Calculated properties

Mn2OsSi (F-43m) was studied in OFR2, where its calculated bandgap energy equals 0.00 eV.

Within PBEsol, Mo2Ni3Au3 (Pmmn) (on the lattice of Mo2Pd3Au3) is found to have a calculated bandgap energy of 0.00 eV.

Within HSE06, Zn2SnSiSb4 (I-4) is found to have a calculated bandgap energy of 0.86 eV.

Within PBEsol, IrAgCu2Al4 (P3m1) (-1.6% uniaxial strain along [0001]) is found to have a calculated bandgap energy of 0.00 eV.

AuTaBr6 (R-3) was studied in RS-DDH, where its calculated bandgap energy equals 1.67 eV.

CaIn2GeCl6 (R3) was studied in r²SCAN0, where its calculated bandgap energy equals 5.30 eV.

Zr2Se3Te (C2/m) (+1.5% uniaxial strain along [010], other dimensions held) was studied in HSE06+D3, where its calculated bandgap energy equals 0.58 eV.

Sc2RuAu (P42/mmc) was studied in r2SCAN, where its calculated bandgap energy equals 0.00 eV.

InB3N2P2 (Pmm2) (+3% biaxial strain in the (010) plane) was studied in evGW@r²SCAN, where its calculated bandgap energy equals 0.55 eV.

SrPt2PbGe (P4/nmm) was studied in WC, where its calculated bandgap energy equals 0.00 eV.

CeNF (R-3m) was studied in HLE16, where its calculated bandgap energy equals 0.63 eV.

Zr2RuPt3Si4 (P-4m2) (at 5 GPa) was studied in HSE06, where its calculated bandgap energy equals 0.00 eV.